Computed values

Q: What does HSE06 give for Zr-on-Al substitutional defect near the amorphous ZrO<sub>2</sub>/amorphous Al<sub>2</sub>O<sub>3</sub> heterointerface (1.0 Å into the amorphous Al2O3 from interface 1, at a site bonded to 5 O, Fermi level at the VBM of amorphous ZrO2, against hcp Zr and fcc Al) (remark: one site in one model; not converged with the cell's size; a hybrid's energy for a metal is a doubtful reference; not checked against measurements)?
A: The formation energy for a defect charge of -1 is 4.94 eV.

Task: estimate the rev-vdW-DF2 result for Cu(CF3C(O)CC(CF3)O)(cod) adsorbed on Al/Cu-terminated θ-CuAl2(101) (cod: 1,5-cyclooctadiene) (remark: this method missed its lab check; some starts fell apart, so it may be short-lived).
Answer: formation energy relative to Cu(s), CH<sub>4</sub>(g), H<sub>2</sub>O(g), HF(g) and H<sub>2</sub>(g) 16.52 eV